Computed values

## GaGd₂Hf₃N₃ (C2/m)
r2SCAN results
remark: the magnetic order is undecided
total magnetic moment per atom: 0.0 μB per atom

## BNNiTh (P4/nmm)
r2SCAN+rVV10 results
largest site-resolved magnetic moment: 0.34 Bohr magnetons
magnetic polarization J: 0.00 T
unsigned degree of spin polarisation at EF: 0.00 %
FM stabilisation energy against the most favourable competing order: -5 meV per magnetic atom